half-Heusler NiMnAs | r2SCAN | Re(ε) at 633 nm: 7.6 | ε2 at 633 nm: 11
Al9Ca2Ba (#166) | r2SCAN | Re(ε) at 633 nm: -13 | ε2 at 633 nm: 23
Hf2AlGe4 (P-4m2) | r2SCAN | Re(ε) at 633 nm: 4.0 | ε2 at 633 nm: 26
Cu5Sc4La (#123) | r2SCAN | Re(ε) at 633 nm: -4.0 | ε2 at 633 nm: 8.8
Y5CaSe6 (#12) | r2SCAN | Re(ε) at 633 nm: -3.9 | ε2 at 633 nm: 1.6
AlAg6Mg12 (#148) | r2SCAN | Re(ε) at 633 nm: -26 | ε2 at 633 nm: 15
PbPd2Pr2 (#127) | r2SCAN | Re(ε) at 633 nm: 1.5 | ε2 at 633 nm: 16
Sc2Rh5Ge (Pbam) | r2SCAN | Re(ε) at 633 nm: 10 | ε2 at 633 nm: 24